Computed values

Formula & Symmetry & Case & Functional & Remark & Result & measured \\
\hline
Mo2SeTe3 & P3m1 & - & DFT (LDA) & - & hole mass (harmonic mean over directions) 1.906 m_e & - \\
wurtzite CdTe & P63mc & - & DFT-PBEsol & - & hole mass (harmonic mean over directions) 0.168 m_e & CdTe (zincblende, F-43m): hole mass = 0.66 m_e \\
ZrSi4C5 & R3m & - & PW91 & doubtful & hole mass (harmonic mean over directions) 0.798 m_e & - \\
W3MoS8 & Pmm2 & -1.5% biaxial strain in the (010) plane & GFN1-xTB (tight binding) & - & hole mass (harmonic mean over directions) 0.801 m_e; energy relative to the unstrained cell 5.570 meV/atom; mean in-plane stress, positive in tension -3.570 GPa & - \\
hexagonal B3N2As & P-6m2 & - & r2SCAN+rVV10 & doubtful: the gap is so narrow that the bands may be inverted & hole mass (harmonic mean over directions) 0.075 m_e & - \\
monoclinic ZnV2O6 & C2 & - & DFT (r2SCAN) & doubtful: this method may have relaxed the cell to another structure than the given one & hole mass (harmonic mean over directions) 2.231 m_e & - \\
hexagonal W3MoTe8 & P-6m2 & - & DFT (r2SCAN) & doubtful & hole mass (harmonic mean over directions) 0.506 m_e & - \\
hexagonal TiO2 & P6222 & (10-10) in-plane biaxial strain of +2%, no out-of-plane cell relaxation & optB88-vdW & doubtful & hole mass (harmonic mean over directions) 1.713 m_e & unstrained TiO2 (anatase, I41/amd): hole mass = 0.8 m_e (298 K) \\
cubic CaF2 & Fm-3m & - & DFT (r2SCAN) & - & hole mass (harmonic mean over directions) 2.005 m_e & - \\
tetragonal Ba2MgCl4I2 & I4/mmm & at a pressure of 1.5 GPa & DFT-PBEsol & - & hole mass (harmonic mean over directions) 1.152 m_e & - \\
Sn3N4 & P31c & - & DFT-PBE & doubtful & hole mass (harmonic mean over directions) 1.534 m_e & - \\
trigonal CaMg2PBi & P3m1 & - & DFT-PBEsol & - & hole mass (harmonic mean over directions) 0.204 m_e; shear modulus (Hill average) 30.27 GPa; Young's modulus (Hill average) 74.83 GPa; elastic constant C11 87.37 GPa; elastic constant C12 34.75 GPa & - \\